| Crystal | Space group | System | Method | Result |
|---|---|---|---|---|
| ReB3 | P-3m1 | - | Meep, on r²SCAN | wire-grid PER at 193 nm 29.3 dB; wire grid polarizer transmission (193 nm) 28 % |
| Nd2BeO4 | Pna21 | - | r2SCAN | mass density 7.09 g/cc; energy above the lowest-energy combination of other phases 21 meV/atom |
| In6IrO12 | R-3 | - | r2SCAN | bulk modulus B 170 GPa |
| Sc2AlN | P63/mmc | - | r2SCAN | mass density 3.37 g/cc; energy above the lowest-energy combination of other phases 118 meV/atom; energy of cohesion 5.35 eV/atom; electronic DOS g(EF) 0.54 per eV per atom |
| HgSiN | P-3m1 | wavelength: 633, thickness: 10 | r²SCAN+rVV10 | a* value -2; b* color value (+ yellow, − blue) 7; C* 7; solar absorption efficiency of a flat surface 37 %; visible light transmission (VLT) at 10 nm film thickness 69 %; hyperbolic bandwidth 1.05 eV |
| Sn5Ge | Ccce | - | r2SCAN | mass density 5.42 g/cc; energy above the lowest-energy combination of other phases 49 meV/atom; energy of cohesion 3.31 eV/atom |
| Rb3InAs2 | Ibam | temperature: 300 | Boltzmann equation in r²SCAN+rVV10 | average lattice thermal conductivity at 300 K from the Boltzmann transport equation with r2SCAN 0.73 W/(m K); κ_lat along the lowest-conductivity axis (T = 300 K, BTE, r²SCAN) 0.62 W/(m K); κL anisotropy (max/min) at 300 K from the r²SCAN phonon BTE 1.42; mean phonon Γ/ω (r2SCAN+vdW, 300 K) 3.6 % |
| Ba3TaNb5Si4O26 | Cm | - | HSE06 | calculated minimum direct band gap 4.34 eV |